First-principles data

formula  symmetry  functional  net spin moment [μB per atom]
C12H12AgCuN3O7  P-1  r²SCAN+rVV10  0.03